Computed values

At the PBE+D3(BJ) level, rhombohedral CdO6Sn2Zn (R3) shows a formation enthalpy of -1.5 eV atom⁻¹.
At the PET-OMAD-S (machine-learned potential) level, I replacing Se (8-fold site) in orthorhombic Cu3Se2 (Cmm2) (1 in 12) shows a ΔE_sub of 0.4 eV.